Task: estimate the HSE06 result for the W_Hf-H_i complex in ordered Hf0.5Zr0.5O2 [Pc] (polar orthorhombic phase, Hf and Zr in alternate (001) planes, charge -1, spin 1, about C1 symmetry, nucleus: W with 1 H at 1.70 Å and 6 O at 2.05 to 2.20 Å, part of the defect and with the most spin) (remark: transition-metal guests' couplings missed their lab check; the orbital term is left out, and may be large; the isotropic part lacks core polarization; in a test radical the isotropic part was over 25% off the all-electron value).
Answer: axial hyperfine parameter b for ¹⁸³W (with A∥ = a + 2b) 12.4 MHz